Calculated properties

| compound | symmetry | case | functional | remark | result |
|---|---|---|---|---|---|
| amorphous SiO2 with 4.1 OH per 100 Å² of surface | - | tetrakis(tert-butoxo)hafnium adsorbed on a full inhibitor layer of trimethoxy(propyl)silane (bound by Si(nPr)(OMe)3 + H* → SiC5H13O2* + CH4O; 2.8 per nm²), less one molecule per cell,, supercell area of 1.45 nm² | transition-state theory on rev-vdW-DF2//r2SCAN+rVV10 | not checked against measurements; crowded by its periodic images; one patch of a glass that a learned potential made; the slab has a lower form; with estimated vibrations | log10(k_des/s⁻¹) for molecular desorption at 150 °C 11.6 |
| non-crystalline InGaZnO4 formed by cooling at 270 kelvin per picosecond | - | Ga atom (bonded to 4 O; 2.34 Å from the defect) at interstitial H (charge +1; as a hydroxyl; nearest metals Ga at 2.3 Å, Ga at 2.5 Å, In at 3.2 Å, Ga at 3.4 Å and In at 3.5 Å) | HSE06 on r2SCAN geometries | such values missed their lab check; a learned potential made the glass; includes a lasting rearrangement of the glass | ⁷¹Ga NMR quadrupolar coupling parameter C_Q 16.7 MHz |
| thermal ALD of Mo on Mo(110) using Mo(C6H6)(CO)3 and (CH3)2NNH2 | - | doses: 10 Pa for 2 s then 100 Pa for 10 s, with 5 s purges | a mean-field microkinetic model on rev-vdW-DF2 (worse than guessing on published processes) | this model missed its lab check; the model has no sink for the precursor's carbon, so any that stays limits growth; no growth of Mo, with solid C favoured; that may be false, as this functional puts deposition too far uphill | net Mo atom uptake per ALD cycle at 300 °C 0.00 atoms/nm² |
| gaseous RuMe2 | - | name: dimethylruthenium | r2SCAN-D4//ωB97X-D3(BJ) | not checked against measurements | AIE 7.19 eV; VEA 0.66 eV |
| c-Si | - | substitutional Pt adjacent to F in an interstitial position, charge state 0, C1 symmetry, close to Cs | PBEsol at r2SCAN's lattice | - | d_min(F–Si) at the defect (64-atom host supercell, 1 k-point) 1.736 Å |
| TiTaN2 | I4_1/amd, #141 | diffusion of interstitial Mo, chemically ordered alloy | r²SCAN | - | QTAIM charge of Mo in the ground-state configuration 0.38 e; magnetic moment of Mo in the lowest-energy state 0.0 μB; relaxation volume Ω_rel of the lowest-energy state 24.7 Å^3; nearest molybdenum-nitrogen separation in the lowest-energy state 2.01 Å; nearest molybdenum-titanium separation in the lowest-energy state 2.21 Å; nearest molybdenum-tantalum separation in the lowest-energy state 2.54 Å |
| SiHMe3 adsorbed on bare Ir(111) | - | molecularly adsorbed at 0.98 per nm² | rev-vdW-DF2 | the same calculation in r2SCAN+rVV10 missed its lab check; at best metastable, as a reacted form is lower in r2SCAN+rVV10 | Ead (negative values indicate attraction to the surface) -0.42 eV |
| clean Ru(0001) | - | reaction Si(OH)(OtBu)3 → Si(OH)(OtBu)2* + OtBu* (Si(OH)(OtBu)3 = tris(tert-butoxy)(hydroxy)silane), 1.01 nm² periodic slab, gas held at 10 Pa | transition-state theory on r2SCAN+rVV10 | this method missed its lab check on sticking probabilities; crowded by its periodic images | log10(A / s⁻¹) for the reaction from the adsorbed state at 250 °C 10.3; log k (base 10, k in s⁻¹) for the surface reaction from the adsorbed state at 250 °C 8.0 |
| aqueous cleavage of the Si-O bond of Si(OH)2-O in the ring Si(OH)2O(SiH2O)4 (a cluster model of SiO2) by HF with H3O⁺ | - | extra explicit H2O: 3, etchant: 1 mol/L, preassociated, mechanism: associative | ωB97M-V/SMD//B3LYP-D4 | this method missed its lab check | G_rel of the 3rd intermediate (adduct, T = 25 °C, zero at isolated reactants) 33.2 kJ mol⁻¹; free energy of the Si–O bond-breaking transition state TS4 relative to the isolated reactants at 25 °C 46.2 kJ mol⁻¹; product-complex free energy at 25 °C, referenced to the free reactants 9.6 kJ mol⁻¹ |
| Cu2Al3 | P-3m1, #164 | Al-on-Cu antisite defect | r²SCAN | - | relaxation volume in a 135-site supercell 9.0 Å^3 |
| gas-phase dissociative ionization e⁻ + Si(CH2tBu)F3 → SiF3 + CH2tBu⁺ (rearranged) + 2 e⁻ | - | - | B2GP-PLYP-D3(BJ)//ωB97X-D3(BJ) | not checked against measurements | minimum energy thermochemically required for the reaction at 0 K 10.61 eV |
| single Cu adatom on Ta(110) with 0.25 ML W substituted into the top layer | - | - | r2SCAN+rVV10 | not checked against measurements; the added element's arrangement is assumed | lowest-barrier direction's hop activation energy 0.510 eV |
| 4H-SiC | P63mc | Ru on Si's site, on the 2b site with 4 C neighbours at a mean 1.89 Å | r2SCAN with HSE06 band edges | such peaks were too low in GaN | peak emission energy Eem for electron capture at charge +1 (if radiative) 1.98 eV |
| Lu-substituted wurtzite Ga0.75Sc0.25N (16.7% cation-site substitution) | - | zero stress, one Ga28Sc12Lu8N48 SQS supercell, coherent switching path through the planar layered-hexagonal structure | r2SCAN+rVV10 | this method missed its lab check; real films switch at far lower fields | intrinsic Ec from the steepest slope of the path (forward) 15.2 MV/cm; Ec,int from the path's maximum slope, backward direction 15.6 MV/cm |
| Al(CH3CH(CH2)CH3)2(acac) adsorbed on Al-terminated RuAl(100) | - | acac: acetylacetonate | detailed balance with unit sticking on rev-vdW-DF2 | this method missed its lab check on binding energies | log10 of the rate constant for desorption in s⁻¹ at 200 °C -9.8; log10 of the rate constant for desorption in s⁻¹ at 300 °C -4.4; log10 of the rate constant for desorption in s⁻¹ at 400 °C -0.6 |
| gas-phase dissociative electron attachment e⁻ + SiHMe3 → SiMe3⁻ + H | - | - | r2SCAN-D4//ωB97X-D3(BJ) | not checked against measurements | minimum energy thermochemically required for the reaction at 0 K 3.12 eV |